HSE06 run on alpha-quartz SiO2 in P3221, Ge on Si's site next to S on O's site, charge -1, spin 1/2, about C1 symmetry, nucleus: O with 2 Si at 1.60 to 1.62 Å, 4.24 Å from the atom with the most spin (remark: a lower, rearranged state exists) finished: ¹⁷O HFC principal value Aii (lowest in magnitude) = -5.48 MHz, intermediate-magnitude principal value of the ¹⁷O hyperfine tensor = -5.62 MHz, oxygen-17 hyperfine interaction tensor eigenvalue farthest from zero = -8.88 MHz, core correction A1c to the ¹⁷O Fermi-contact hyperfine coupling = 0.70 MHz
ωB97X-D3(BJ) run on gaseous LaCp2(SiH3)⁻, doublet, anion of: bis(cyclopentadienyl)(silyl)lanthanum finished: ZPE = 5.173 eV